Formula, Symmetry, Case, Method, Remark, Result
non-crystalline In-Ga oxide of metal composition In:Ga = 1:2, -, "O atom (of a hydroxyl; neighbours Ga at 1.98 Å (which has 5 O), In at 2.16 Å (6 O), In at 2.51 Å (7 O); H at 1.002 Å; 1.0 Å from the defect) at interstitial H (charge +1; as a hydroxyl; nearest metals Ga at 2.3 Å, Ga at 2.4 Å, In at 2.5 Å, Ga at 3.0 Å and In at 3.0 Å), convolved with a 1 eV broadening function, energies calibrated on the observed peak of ZnO", r2SCAN with a full core hole, such values missed their lab check; a learned potential made the glass, "O K-edge XANES onset energy at σ = 0.25 Mb 533.53 eV; E_centroid (O K-edge XAS, 528–548 eV) 539.66 eV; O K-edge absorption peak energy (single peak) 538.6 eV"
aluminum trifluoride (AlF₃), -, "recoil event initiated on the fluorine sublattice, α-AlF₃, recoil atom with 2 Al neighbours, 176 atoms, 0 K, launched along [-0.74 -0.26 1 0.58] at 97° to the nearest bonded neighbour, passing 0.1 Å from the F atom 2.9 Å along the track, one 24.8 eV trajectory", r2SCAN molecular dynamics, -, PKA kinetic energy at t = 2.84 fs 24.19 eV; PKA kinetic energy at t = 4.26 fs 23.35 eV; PKA kinetic energy at t = 6.41 fs 21.29 eV; PKA kinetic energy at t = 9.4 fs 16.07 eV; PKA kinetic energy at t = 13.64 fs 4.54 eV; PKA kinetic energy at t = 20.66 fs 0.09 eV
hydroxylated m-HfO₂(1̄11) with 2.3 terminal and 2.3 bridging OH groups per nm², -, "band of the C-H stretch of CH3 bonded to Al and Hf (the higher in wavenumber of 2 such; one mode per cell) at the reacting site after the step O-H* + AlMe3 → O-AlMe2* + CH4, in-plane cell area of 1.3 nm²", PBEsol, the product may have lower forms, d_avg of the bonds involved in the stretching mode 1.110 Å
intermediate in the aqueous cleavage of the Si-O bond of Si(OSiH3)3-OSiH3 (a cluster model of SiO2) by HF2⁻ with NH4⁺, -, "3 further explicit waters, etchant at 1 mol/L, its parts already together, associative path; at this point: adduct", B3LYP-D4/C-PCM, -, length of the Si–O bond to the leaving group 1.767 Å; new Si–F bond length 1.769 Å; angle of the new bond relative to the bond to the leaving group 178 degrees
NiSi2, Fm-3m, Ru on Ni's site, optB86b-vdW on r2SCAN geometries, not checked against measurements, solution energy of Ru relative to bulk Ru and bulk Ni -0.39 eV
surface step Rh(COD)* → Rh* + COD* on Rh(100), -, "cod: 1,5-cyclooctadiene", rev-vdW-DF2, this method puts whole depositions too far uphill, "surface reaction energy ΔE, each adsorbate in its own cell 0.39 eV"
polar o-HfO₂ with 6.25% of the cations replaced by Lu and 1.56% of the O sites left vacant as compensation, -, "ε_biax = -2%, (001) film, one Hf₃₀Lu₂O₆₃ SQS, monodomain, axes: 1 long, 3 along P (P = 0 in fluorite)", PBEsol, not checked against measurements, stiffness tensor element c44 88 GPa; stiffness tensor element c55 93 GPa; stiffness tensor element c66 135 GPa
aqueous [Ag(C₂O₄)(OH)]²⁻ ion, -, "linear, singlet, ligand bound by 1 carboxyl O; ligand, in any protonation state: oxalate", ωB97M-V/SMD//B3LYP-D4 with no outer waters, -, Wiberg bond order between silver and the coordinated carboxyl oxygen 0.23; Wiberg bond order of the Ag–hydroxide bond 0.31
non-crystalline Ga-Zn oxide of metal composition Ga:Zn = 1:2, -, "O atom (bonded to 4 Zn; 3.81 Å from the defect) at an O vacancy (charge +2; the missing O was bonded to 1 Ga and 2 Zn; nearest metals Zn at 2.4 Å, Ga at 2.4 Å, Zn at 3.0 Å, Zn at 3.2 Å and Zn at 3.5 Å)", r2SCAN, such values missed their lab check; a learned potential made the glass, ¹⁷O quadrupole coupling constant (C_Q) 4.50 MHz; asymmetry η_Q of the quadrupole coupling tensor 0.55
α-cristobalite SiO₂(101) surface with 4.9 single silanol groups/nm², -, "reaction O-Y(MeCp)2* + H2O → O-Y(MeCp)(OH)* + MeCpH (co-reactant's ligand exchange; following O-H* + Y(MeCp)3 → O-Y(MeCp)2* + MeCpH; the grafted Y is bonded to one O and one OH of the surface), in-plane supercell area of 1.63 nm²", r2SCAN+rVV10, not checked against measurements; includes a rearrangement of the surface, adsorption energy E_ads of the reactant (negative = exothermic) -1.02 eV
"O vacancy filled by one H in amorphous In-Si-Zn oxide, In:Si:Zn atomic ratio 3:1:2", -, "E_F at the conduction band edge, referenced to half the total energies of O₂ and H₂", r2SCAN, a learned potential made the glass; not checked against measurements, standard deviation of the site-dependent formation energy for the charge state q = +1 0.34 eV
amorphous oxide with a metal composition of In:Ga:Zn = 2:1:3, -, "O atom (bonded to 1 In, 1 Ga and 2 Zn; 2.86 Å from the defect) at an O vacancy holding one H (charge -1; as H on metal; the missing O was bonded to 2 In, 1 Ga and 1 Zn; nearest metals In at 2.0 Å, In at 2.2 Å, Zn at 2.5 Å, Ga at 3.0 Å and Zn at 3.1 Å)", r2SCAN, "not checked against measurements; a learned potential made the glass; metals trap two of the electrons, and in HSE06 such forms are almost never as stable as charge +1; without the cell's charged background, about 0.2 eV higher per unit of positive charge; with the core hole its sign may differ", initial-state contribution to the O 1s binding energy shift from the average over O atoms in the defect-free film 0.07 eV; defect-induced initial-state shift in the O 1s binding energy of the same atom 0.16 eV
beta-trisilicon tetranitride, -, "vanadium atom occupying a Si lattice site, charge -1, spin 1, about Cs symmetry, nucleus: Si with 4 N at 1.68 to 1.75 Å, 2.95 Å from the atom with the most spin", HSE06, the isotropic part lacks core polarization, ²⁹Si principal hyperfine coupling constant (smallest in magnitude) -11.2 MHz; intermediate-magnitude principal value of the ²⁹Si hyperfine tensor -11.7 MHz; largest-magnitude principal value of the ²⁹Si hyperfine tensor -13.8 MHz
the aqueous oxidation of the Si-Si bond of SiF3-SiH2BH3⁻ (a cluster model of boron-doped silicon) by H2O2, -, "3 further explicit waters, etchant at 1 mol/L, multistep oxidation", ωB97M-V/SMD//B3LYP-D4, "this method missed its lab check; in ωB97M-V/SMD it lies below a neighboring minimum, so is no barrier from that side", ΔG at 25 °C from the separated reactants to the first transition state (Si–O bond formation with hydrogen transfer) 54.6 kJ mol⁻¹
zirconium disilicide (ZrSi₂), #63, "migration of the P interstitial, stable site: P on an Si site with the Si kicked out, topmost saddle for [100] hopping, P surrounded by 5 Si and 2 Zr", r2SCAN, -, d_min(P-Si) 2.17 Å; d_min(P-Zr) 2.64 Å; distance from P to the nearest ideal Si lattice site 1.67 Å; P jump distance 2.08 Å
zinc-blende boron nitride, -, "Au interstitial defect (Auᵢ), lowest-energy state along the hop path", HSE06, not checked against measurements, "min eig(P_ij), elastic dipole tensor, q = +1, E_F − E_VBM = 0 (positive for expansion) 46.6 eV; P_2 (principal elastic dipole components ordered P_1 ≤ P_2 ≤ P_3, positive = expansive), q = +1, E_F = E_VBM 50.4 eV; maximum eigenvalue of the elastic dipole tensor P_ij for q = +1 and E_F = E_VBM (positive = expansive) 83.8 eV"